First-principles data

compound & symmetry & case & method & remark & result & lab value \\
\hline
RaBiO$_2$Cl & Cmcm & - & r²SCAN+rVV10 & - & bulk modulus K 44 GPa & - \\
Fe-Co-Al compound Fe$_4$CoAl & P3m1 & double counting: fixed, bands: pbesol, kelvin: 600 & PBEsol+DMFT at 600 K with a fixed double counting, paramagnetic & - & DMFT gap in the paramagnetic phase 0.0 eV; largest long-lived local moment along one axis in paramagnetic DMFT 2.40 μB; max. local √⟨m_z²⟩ (DMFT) 2.65 μB & - \\
cadmium manganese sulfide (CdMnS$_2$) & P3m1 & - & r2SCAN & - & net magnetization 0.00 μB per atom & - \\
InV4Te8 & F-43m & - & r²SCAN+rVV10 & - & crystal density 6.26 g cm⁻³; E$_{compound}$ − E$_{competing}$ phases 30 meV/atom; cohesive energy per atom 3.78 eV atom⁻¹; DOS at the Fermi level 0.07 per eV per atom & - \\
C$_{20}$H$_4$B$_2$F$_{10}$ & P$\bar{1}$ & - & HSE06+D3 & - & V/N 11.2 Å3/atom & - \\
Mn(BF$_4$)$_2$ & Pnma & - & the RPA on the spins' coupling (on r²SCAN+U's orbitals) & too small to rank the orders & energy of antiparallel relative to parallel spins in the random phase approximation 0.0 meV per magnetic atom & - \\
LiZnSb & F-43m & - & r2SCAN & - & crystal density 5.05 g cm⁻³; E$_{compound}$ − E$_{competing}$ phases 10 meV/atom; cohesive energy per atom 2.31 eV atom⁻¹ & LiZnSb (GaGeLi type, P63mc): density 5.222 g/cm³ \\
lead titanium oxide (Pb$_3$TiO$_5$) & Pmmn & - & r²SCAN+rVV10 & - & crystal density 8.62 g cm⁻³; E$_{compound}$ − E$_{competing}$ phases 13 meV/atom; cohesive energy per atom 5.16 eV atom⁻¹ & - \\